{"compound": "cubic Zn₂AgHf", "space_group": "Fm3̄m, #225", "method": "PBEsol", "density of states within about 0.2 eV of the Fermi level [states/eV per atom]": 0.461, "mean Fermi velocity [10⁵ m/s]": 5.227, "shear modulus (Hill average) [GPa]": 41.27, "Young's modulus (Hill average) [GPa]": 111.3, "elastic constant C11 [GPa]": 151.4, "elastic constant C12 [GPa]": 108.7}
{"compound": "tetragonal Pb₃Ir₄FeLa₂", "space_group": "P4̄m2, #115", "method": "PBEsol+SOC", "density of states within about 0.2 eV of the Fermi level [states/eV per atom]": 0.797, "largest spin moment on one atom [μB]": 2.841, "largest orbital moment on one atom, in size [μB]": 0.092}
{"compound": "trigonal SnTaSSe₃", "space_group": "P3m1, #156", "method": "rev-vdW-DF2", "density of states within about 0.2 eV of the Fermi level [states/eV per atom]": 0.381}
{"compound": "tetragonal AlIn₂Mn₅", "space_group": "I4/mmm, #139", "method": "v2-sregTM", "density of states within about 0.2 eV of the Fermi level [states/eV per atom]": 0.572, "spin polarisation near the Fermi level [%]": -25.33, "largest spin moment on one atom [μB]": 2.496}
{"compound": "hexagonal MnZr₃Sc₃Sb₂", "space_group": "P6̄2m, #189", "system": "pressure: 3 GPa", "method": "r²SCAN", "density of states within about 0.2 eV of the Fermi level [states/eV per atom]": 0.876, "spin polarisation near the Fermi level [%]": 27.00, "largest spin moment on one atom [μB]": 2.126}
{"compound": "tetragonal PdRuTi₄", "space_group": "P4/mmm, #123", "method": "r²SCAN", "density of states within about 0.2 eV of the Fermi level [states/eV per atom]": 0.651}
{"compound": "tetragonal Mo₆CrNb", "space_group": "P4/mmm, #123", "method": "LDA", "density of states within about 0.2 eV of the Fermi level [states/eV per atom]": 0.609}
{"compound": "Co6N", "space_group": "P-31m", "system": "spins alternating (0001) planes", "method": "PBEsol+SOC", "density of states within about 0.2 eV of the Fermi level [states/eV per atom]": 2.132, "largest spin moment on one atom [μB]": 0.689, "largest orbital moment on one atom, in size [μB]": 0.033, "energy relative to the ferromagnetic start [meV per Co atom]": 117.4}
{"compound": "WC-type TaN", "system": "under biaxial strain of -1.2% in the (101̄0) plane", "method": "PBEsol", "density of states within about 0.2 eV of the Fermi level [states/eV per atom]": 0.033, "energy relative to the unstrained cell [meV/atom]": 8.057, "mean in-plane stress, positive in tension [GPa]": -10.36}
{"compound": "cubic Rh₆Sc₂B", "space_group": "Fm3̄m, #225", "method": "WC", "density of states within about 0.2 eV of the Fermi level [states/eV per atom]": 0.634}
{"compound": "monoclinic Ni₂PdAsTe", "space_group": "P2₁/m, #11", "method": "r²SCAN", "density of states within about 0.2 eV of the Fermi level [states/eV per atom]": 0.623}
{"compound": "rhombohedral Sn₂GeTe₆", "space_group": "R3̄, #148", "method": "LDA", "remark": "doubtful", "density of states within about 0.2 eV of the Fermi level [states/eV per atom]": 0.544}
{"compound": "tetragonal AlW₄Ti₅", "space_group": "P4/mmm, #123", "method": "r²SCAN", "density of states within about 0.2 eV of the Fermi level [states/eV per atom]": 1.173}
{"compound": "monoclinic Cd₄Sr₃Si₂", "space_group": "C2/m, #12", "method": "SG4", "density of states within about 0.2 eV of the Fermi level [states/eV per atom]": 0.369}
{"compound": "tetragonal Ni₄Nb₃", "space_group": "I4/mmm, #139", "system": "under biaxial strain of +1.5% in the (110) plane", "method": "r²SCAN", "density of states within about 0.2 eV of the Fermi level [states/eV per atom]": 0.617, "energy relative to the unstrained cell [meV/atom]": 6.463, "mean in-plane stress, positive in tension [GPa]": 5.190}
{"compound": "HfPdNiGa", "space_group": "F-43m", "method": "rMS-RPBEl", "density of states within about 0.2 eV of the Fermi level [states/eV per atom]": 0.628, "mean Fermi velocity [10⁵ m/s]": 4.104}
{"compound": "SbSiSe", "space_group": "P4/nmm", "method": "LDA (VWN)", "density of states within about 0.2 eV of the Fermi level [states/eV per atom]": 0.577}
{"compound": "tetragonal In₂GeS₄", "space_group": "I4̄m2, #119", "system": "pressure: 4 GPa", "method": "PBEsol", "density of states within about 0.2 eV of the Fermi level [states/eV per atom]": 0.176}
{"compound": "tetragonal Al₅Cu₄Mn", "space_group": "P4/mmm, #123", "method": "PBEsol+SOC", "density of states within about 0.2 eV of the Fermi level [states/eV per atom]": 0.355, "largest spin moment on one atom [μB]": 1.080, "largest orbital moment on one atom, in size [μB]": 0.023}
{"compound": "Ni2Ag2In5Bi", "space_group": "P3m1", "method": "r²SCAN", "density of states within about 0.2 eV of the Fermi level [states/eV per atom]": 0.455}
{"compound": "BaBiF6", "space_group": "R-3m", "system": "at 4 GPa", "method": "M11-L", "density of states within about 0.2 eV of the Fermi level [states/eV per atom]": 0.464}
{"compound": "CaAg6Ga2", "space_group": "P4/mmm", "method": "r2SCAN-L", "remark": "doubtful: the k-mesh, or the interpolation on it, may be too coarse", "density of states within about 0.2 eV of the Fermi level [states/eV per atom]": 0.300}
{"compound": "tetragonal SbO₂", "space_group": "I4₁/amd, #141", "system": "with the lattice vectors of BiO₂", "method": "HSE06", "density of states within about 0.2 eV of the Fermi level [states/eV per atom]": 0.132}
{"compound": "MnP-type IrSi", "space_group": "Pnma, #62", "method": "TM", "density of states within about 0.2 eV of the Fermi level [states/eV per atom]": 0.409}
{"compound": "monoclinic PtTaGe", "space_group": "P2₁/m, #11", "method": "r2SCAN+SOC", "density of states within about 0.2 eV of the Fermi level [states/eV per atom]": 0.357}
{"compound": "tetragonal Np", "space_group": "P4/nmm, #129", "system": "under biaxial strain of +2% in the (001) plane", "method": "revTPSS", "density of states within about 0.2 eV of the Fermi level [states/eV per atom]": 2.403, "mean Fermi velocity [10⁵ m/s]": 1.911}
{"compound": "rhombohedral MoTa₇", "space_group": "R3̄m, #166", "method": "LAK", "density of states within about 0.2 eV of the Fermi level [states/eV per atom]": 1.073}
{"compound": "tetragonal ZnPd₆Ta", "space_group": "P4/mmm, #123", "system": "pressure: 12 GPa", "method": "HSE12s", "remark": "doubtful", "density of states within about 0.2 eV of the Fermi level [states/eV per atom]": 0.198}
{"compound": "cubic NiTa", "space_group": "Pm3̄m, #221", "system": "with the lattice vectors of TaCu", "method": "PBEsol", "density of states within about 0.2 eV of the Fermi level [states/eV per atom]": 1.393, "largest spin moment on one atom [μB]": 0.000}
{"compound": "triclinic AgTa₂O₆", "space_group": "P1̄, #2", "method": "LDA", "remark": "doubtful: a missing or small moment may come from starting with too little spin, or none", "density of states within about 0.2 eV of the Fermi level [states/eV per atom]": 0.292}
{"compound": "orthorhombic Cu₂W₂NbTa₃", "space_group": "Pmm2, #25", "method": "LDA", "density of states within about 0.2 eV of the Fermi level [states/eV per atom]": 0.861}
{"compound": "CsHfI3", "space_group": "P63/mmc", "method": "TASK", "density of states within about 0.2 eV of the Fermi level [states/eV per atom]": 0.502}